As measured, CdS (P63mc) has an ionisation energy of 7.21 eV. The (11-20) surface of wurtzite CdS [P63mc] (4.1 Å film) was studied in HSE06@PBE, where its valence band maximum below the vacuum level equals 6.9 eV.

Within HSEsol, a sheet of GeAsSe is found to have a valence band maximum below the vacuum level of 6.3 eV.

Within DFT (PBEsol), neutral S_{Pt} in SnPtS₄ [Imma] (24-atom host supercell) is found to have an average outward displacement of the defect's nearest neighbors of 0.059 Å and a greatest distance moved by any host atom of 0.084 Å.

Within r2SCAN meta-GGA, the (001) surface of CaC2 [I4/mmm] (15.8 Å film) is found to have a surface energy γ of 0.7 J/m2.